Computed values

Calculations on Ac1 B4 Ir4 in P1̄ with r²SCAN yield a calculated electronic band gap of 0.00 eV.
With HSE06+D3, we obtain for Be2TeSe in P-4m2 a calculated Eg^dir of 2.50 eV, a volumetric mass density of 4.97 g/cc and an energy relative to competing phases of 40 meV per atom.
Calculations on a neutral nitrogen monovacancy in Al1 La1 N2 in I4̄2d with r²SCAN yield a M_tot(with vacancy) − M_tot(pristine) of 1 μB.
Calculations on rock-salt LuS in Fm-3m with r²SCAN yield a volumetric mass density of 8.92 g/cc, an energy relative to competing phases of -102 meV per atom, an atomisation energy per atom of 5.71 eV/atom and a density of states at the Fermi level of 0.41 per eV per atom.
With our DFT code (PBEsol), we obtain for InSe: monolayer InSe with 2 O added and 1 Se removed, structure 4953d4 an energy relative to the starting structure of -0.69 eV.
Calculations on the (001) surface plane of P2 Pr1 Ru2 in I4/mmm with RPBE (remark: on (001), nearest to P and Pr) yield a ΔE‡(N₂* dissociation, RPBE) of 2.72 eV, a dissociative adsorption barrier of gas-phase N₂ (RPBE) of 2.24 eV and a RPBE transition-state energy for N₂ dissociation of 2.24 eV.
Calculations on 2e15 cm-3 doped 2H-SiC of thickness 8 µm with Quantum ESPRESSO (PBE) (remark: an upper limit) yield a log10(J_tunnel) at VBR of -20 A/cm².
With r²SCAN, we obtain for N3 W1 Y1 in Ima2 a formation energy of -1.16 eV/atom.
Calculations on HfO2: monoclinic HfO2 with 1 Ag, 2 N and 1 H added, and 3 O removed, structure fe21e2 with our DFT code (PBEsol) yield an energy relative to the starting structure of -0.41 eV.
Calculations on AlN: AlN with 1 O and 2 Si added, and 2 Al removed, in charge state −2, structure 2a1ff3 with our DFT code (PBEsol) yield an energy relative to the starting structure of -0.42 eV.
With r2SCAN+rVV10, we obtain for the (0001) surface of SrAl2H2 in P-3m1 an E_surf of 0.88 J/m².
With PBEsol, we obtain for the cation-first Al₂In₂As₃Sb/AlGaSb₂ interface with AlGaSb₂ under +0% strain an absolute value of the barrier strain of 2.33 %.